DFT results

## Ru(0001), with a quarter layer of O in hcp hollows (2×2), surface Ru atom (bonded to O and 9 Ru, and to C of the adsorbate; 1.1 Å below the adsorbate-free surface's top heavy atom) beside intact adsorbed COS, coverage 0.99 per nm²
r²SCAN on r²SCAN+rVV10 geometries results
remark: partly dissociated, with a bond stretched by over 18%; at best metastable, as a reacted form is lower
Bader effective charge of ruthenium in the ground state: 0.34 e
final-state partial charge on Ru from Bader analysis, including the charge of the core hole: -0.01 e